Simulation summary

We ran GGA-PBEsol on rutile VO2 (P42/mnm) and found that its D(E) averaged from about 0.2 eV below to about 0.2 eV above EF is 0.475 states/eV per atom, its spin polarization near EF is 92.02 % and its maximum local spin moment is 0.813 μB.
We ran GGA-PBE on Mo3Fe3AlGe (Pm) and found that its D(E) averaged from about 0.2 eV below to about 0.2 eV above EF is 0.786 states/eV per atom, its spin polarization near EF is -2.60 % and its maximum local spin moment is 2.145 μB.
We ran optB86b-vdW on HfZrN (Cmmm) and found that its D(E) averaged from about 0.2 eV below to about 0.2 eV above EF is 0.466 states/eV per atom.
We ran GGA-PBEsol on an isolated sheet of HfVSe₄ (+1% uniaxial strain along the shortest lattice vector, other dimensions fixed) and found that its D(E) averaged from about 0.2 eV below to about 0.2 eV above EF is 0.474 states/eV per atom, its spin polarization near EF is 76.88 %, its maximum local spin moment is 1.140 μB, its total energy per atom referenced to zero strain is 0.693 meV atom⁻¹ and its uniaxial stress as force per unit width (positive for tension) is 0.667 N/m.
When AuYH4 (Cmmm) (at 4.5 GPa) is calculated with DFT-LDA, the D(E) averaged from about 0.2 eV below to about 0.2 eV above EF is 0.102 states/eV per atom.
We ran AM05 on tetragonal YPt₂Ga₂ (I4/mmm) and found that its D(E) averaged from about 0.2 eV below to about 0.2 eV above EF is 0.507 states/eV per atom.
We ran rSCAN on an isolated sheet of YCl (isotropic in-plane strain of +1.2%) and found that its D(E) averaged from about 0.2 eV below to about 0.2 eV above EF is 1.800 states/eV per atom, its total energy per atom referenced to zero strain is 1.220 meV atom⁻¹ and its average in-plane stress (tensile positive) is 0.750 N/m.
We ran PW91 on rhombohedral SnZnTe₂ (R3̄m) and found that its D(E) averaged from about 0.2 eV below to about 0.2 eV above EF is 0.320 states/eV per atom and its Fermi-surface average of vF is 7.743 10⁵ m/s.
When trigonal SnGe₆C (P3m1) (uniaxially strained by +3% along [0001], zero transverse strain) is calculated with rev-vdW-DF2, the D(E) averaged from about 0.2 eV below to about 0.2 eV above EF is 0.069 states/eV per atom.
When rhombohedral NiAl₆ (R3̄m) ((0001)-plane biaxial strain: -3.6%) is calculated with rev-vdW-DF2, the D(E) averaged from about 0.2 eV below to about 0.2 eV above EF is 0.378 states/eV per atom.
We ran r2SCAN meta-GGA on WMo3N4 (P-6m2) (+3% biaxial strain in the (0001) plane) and found that its D(E) averaged from about 0.2 eV below to about 0.2 eV above EF is 0.378 states/eV per atom, its total energy per atom referenced to zero strain is 38.70 meV atom⁻¹ and its mean in-plane normal stress in the tension-positive convention is 19.39 GPa.
When half-Heusler LiInGe is calculated with GGA-PBE (remark: doubtful), the D(E) averaged from about 0.2 eV below to about 0.2 eV above EF is 0.039 states/eV per atom.